DFT results

rhombohedral Cu3 Pt2 in R3̄m, #166
functional: DFT (r2SCAN)
shear modulus μ: 78.7 GPa
Young's modulus (Y): 210 GPa
Poisson coefficient: 0.33
density ρ: 14.5 g/cc
modulus of hydrostatic compression: 207 GPa
A_U: 0.96

orthorhombic Sc5 Y3 in Pmm2, #25
functional: DFT (r2SCAN)
avg. Bader charge (Y): 0.23 e
avg. Bader charge (Sc): -0.08 e

monoclinic Ho1 O4 Sb1 in P2₁/c, #14
functional: DFT (r2SCAN)
ΔH_f: -2.66 eV per atom

rhombohedral Au1 In3 S8 Sn2 in R3m, #160, 119Sn nuclear gamma resonance (NGR) spectrum
functional: DFT (r2SCAN)
site-averaged isomer shift δ_IS (CaSnO₃ or SnO₂ reference): 2.54 mm/s

rhombohedral As1 Cl6 K2 Rb1 in R3, #146
functional: r2SCAN+rVV10
calculated E_gap: 3.91 eV

triclinic Ge1 H2 K3 N1 O3 in P1̄, #2
functional: r2SCAN + spin-orbit coupling
valence-band spin splitting: 0.00 meV
α (VB spin splitting): 0.00 eV Å
conduction-band spin splitting: 0.00 meV
SOC-induced spin-splitting parameter α (conduction band): 0.00 eV Å

tetragonal Ga2 S2 Te1 in I4₁md, #109
functional: r2SCAN+rVV10
mean Ga Bader volume: 13.8 Å^3
mean Te Bader volume: 43.9 Å^3
mean S Bader volume: 27.6 Å^3

tetragonal In3 Ir1 in P4₂/mnm, #136
functional: DFT (r2SCAN)
remark: metallic, and in good metals electrons carry most of the heat
B/G: 1.82
v_l: 4.10 km/s
transverse wave speed c_T: 2.31 km/s
average speed of sound: 2.57 km/s
T_D: 271 K
κ_L,min: 0.61 W m-1 K-1